Simulation summary

polar orthorhombic (Pca21) ZrO2 with N on 3.12% of the anion sites and compensating vacancies on 1.56% of the O sites, (111) film at +2% biaxial strain, Zr32O61N2 cell, uniform polarization reversal with the polar and spacer layers swapping roles
functional: r2SCAN+rVV10
remark: not checked against measurements
activation barrier for ferroelectric switching: 36.3 meV per formula unit
ΔE(reversed − initial), same dopant site occupancy: 26.1 meV per formula unit
Psp (half the switching charge along c): 45.0 μC/cm2
spontaneous polarization Ps perpendicular to the film plane: 25.6 μC/cm2